DFT results

| Compound | System | Functional | Remark | Result |
|---|---|---|---|---|
| clean (110) surface of NiAl | surface Al atom (bonded to 6 Ni and 2 Al, and to N of the adsorbate; 0.2 Å above the adsorbate-free surface's top heavy atom) beside intact adsorbed aniline, coverage 1.08 per nm² | RPBE ΔSCF on r2SCAN+rVV10 geometries | its lab check passed, but had no case like this; its calibration, in a metal, may not carry over | Al 2p3/2 XPS peak position on a Fermi-referenced binding-energy scale calibrated with one measured line 72.77 eV |
| Al$_{2}$O$_{3}$(0001) (α phase, clean surface) | surface Al atom (bonded to 3 O, and to N of the adsorbate; 0.3 Å above the adsorbate-free surface's top heavy atom; one of 2 alike) beside intact adsorbed ZrCp(NMe2)3, coverage 0.73 per nm² | r2SCAN ΔSCF on r2SCAN+rVV10 geometries | its lab check passed, but had no case like this; partly dissociated, with a bond stretched by over 18%; its calibration, in a metal, may not carry over; at best metastable, as a reacted form is lower | Al 2p3/2 core ionization energy (relative to the vacuum level of the surface with no adsorbate, calibrated using one experimental peak) 78.06 eV |
| clean (110) surface of RuAl | surface Al atom (bonded to 6 Ru and 4 Al, and to Al of the adsorbate; 0.1 Å below the adsorbate-free surface's top heavy atom) beside intact adsorbed AlEt3, coverage 1.00 per nm² | RPBE ΔSCF on r2SCAN+rVV10 geometries | its lab check passed, but had no case like this; its calibration, in a metal, may not carry over | Al 2p3/2 XPS peak position on a Fermi-referenced binding-energy scale calibrated with one measured line 71.83 eV |